DFT results

With ωB97M-V//r2SCAN+rVV10, we obtain for HfCl₄ on the (101) surface of α-cristobalite SiO₂ carrying 4.9 Si–H groups per nm² (0.61 intact molecules per nm²) (remark: not checked against measurements) an electronic adsorption energy ΔE_ads, exothermic negative of -0.45 eV. With r2SCAN+rVV10, we obtain for imidazole adsorbed on bare Ru(0001) (0.99 intact molecules per nm²) (remark: this method missed its lab check) an electronic adsorption energy ΔE_ads, exothermic negative of -2.03 eV. With RPA+rSE@PBEsol//r2SCAN+rVV10, we obtain for CO adsorbed on silicon (100)-(2×1) terminated with one H per dimer atom (0.85 intact molecules per nm²) (remark: not checked against measurements; at best metastable, as a reacted form is lower in r2SCAN+rVV10) an electronic adsorption energy ΔE_ads, exothermic negative of -0.13 eV. With ωB97M-V//r2SCAN+rVV10, we obtain for OH adsorbed on bare monoclinic HfO2(-111) (coverage 0.76 per nm², intact) (remark: not checked against measurements) an electronic adsorption energy ΔE_ads, exothermic negative of -1.93 eV. Calculations on GeBr₄ adsorbate on a hydroxylated α-Al₂O₃(0001) surface with a bridging OH coverage of 15.3 per nm² (0.73 intact molecules per nm²) with HSE06-D3//r2SCAN+rVV10 (remark: not checked against measurements) yield an electronic adsorption energy ΔE_ads, exothermic negative of -0.74 eV. With r2SCAN+rVV10//rev-vdW-DF2, we obtain for adsorbed CH₃CCH on Al/Ni-terminated NiAl(110) (remark: the same calculation in rev-vdW-DF2 missed its lab check) an adsorbate binding energy (negative = attractive) of -2.29 eV and a ΔE_form (ref. CH₄(g) and H₂(g)) of 3.02 eV. With rev-vdW-DF2, we obtain for N₂H₄(ads) on CH₂CHCH₂-precovered Rh(111) with a CH₂CHCH₂ areal density of 2.0 × 10^14 cm⁻² (periodic surface cell of 1.01 square nanometres) (remark: this method missed its lab check on clean surfaces) an adsorbate binding energy (negative = attractive) of -1.19 eV and a ΔΔE_ads vs. clean surface (positive = weaker binding) of 0.37 eV. Calculations on Pt(MeCp)Me3 adsorbed on bare Mo(110) (0.89 intact molecules per nm²) with r2SCAN+rVV10 (remark: this method missed its lab check; partly dissociated, with a bond stretched by over 18%) yield an electronic adsorption energy ΔE_ads, exothermic negative of -4.03 eV. Calculations on HF adsorbed on 4H-SiC(0001) with monolayer H termination of the top Si atoms (1.02 intact molecules per nm²) with CCSD(T)-corrected RPA+rSE//r2SCAN+rVV10 (remark: not checked against measurements) yield an electronic adsorption energy ΔE_ads, exothermic negative of -0.07 eV. With r2SCAN+rVV10//rev-vdW-DF2, we obtain for SiI₄* on Si-terminated TiSi₂(021) (C49 phase, cell with a < c < b) (remark: the same calculation in rev-vdW-DF2 missed its lab check; some starts fell apart, so it may be short-lived) an adsorbate binding energy (negative = attractive) of -0.61 eV and an energy of formation from HI(g), SiH₄(g) and H₂(g) of -3.36 eV.